DFT results

Formula, Symmetry, System, Method, Result, expt.
AlSb, "P63/mmc, hexagonal", -, PBEsol, density of states within about 0.2 eV of the Fermi level 0.371 states/eV per atom; mean Fermi velocity 8.209 10⁵ m/s; energy relative to the Cm structure -127.7 meV/atom, -
CaRhC, P42/mmc, -, PBEsol, density of states within about 0.2 eV of the Fermi level 0.489 states/eV per atom, -
A15 V3Au, -, under uniaxial strain of -0.5% in the [001] direction, r2SCAN, "density of states within about 0.2 eV of the Fermi level 1.594 states/eV per atom; energy relative to the unstrained cell 0.402 meV/atom; uniaxial stress, positive in tension -1.691 GPa", -
Au8Li, I4/mmm, -, LDA, density of states within about 0.2 eV of the Fermi level 0.268 states/eV per atom, -
Sr2PtCd3Ga4, "P-4m2, tetragonal", -, PBEsol, density of states within about 0.2 eV of the Fermi level 0.452 states/eV per atom, -
Zr4CrN5, R-3m, -, WC, density of states within about 0.2 eV of the Fermi level 0.305 states/eV per atom; spin polarisation near the Fermi level -14.96 %; largest spin moment on one atom 2.012 μB, -
Nb2VN3, "R32, rhombohedral", "ε = +2.4% along [1-100], all other strain components zero", optB88-vdW, density of states within about 0.2 eV of the Fermi level 0.152 states/eV per atom, -
Ti5Te4, "I4/m, tetragonal", "ε = -3% along [110], all other strain components zero", r2SCAN, "density of states within about 0.2 eV of the Fermi level 0.685 states/eV per atom; energy relative to the unstrained cell 9.015 meV/atom; uniaxial stress, positive in tension -4.335 GPa", -
CeFe3B2, P6/mmm, -, SOGGA, density of states within about 0.2 eV of the Fermi level 1.028 states/eV per atom; spin polarisation near the Fermi level -33.16 %; largest spin moment on one atom 0.246 μB, -
FePt3Cd2, "P4/mmm, tetragonal", -, r2SCAN, density of states within about 0.2 eV of the Fermi level 0.344 states/eV per atom; spin polarisation near the Fermi level -34.65 %; largest spin moment on one atom 3.432 μB, -
Heusler-type Mn3Si, -, (001) plane strained biaxially by -0.5%, r2SCAN, density of states within about 0.2 eV of the Fermi level 0.583 states/eV per atom; mean Fermi velocity 2.545 10⁵ m/s; spin polarisation near the Fermi level 58.95 %; largest spin moment on one atom 2.842 μB, "unstrained Mn3Si (Heusler type, Fm-3m): ordered moment 2 μB (for Mn, Mn I site, approximate)"
PtGa, "Pm-3m, cubic", -, LDA, density of states within about 0.2 eV of the Fermi level 0.434 states/eV per atom; mean Fermi velocity 7.664 10⁵ m/s, -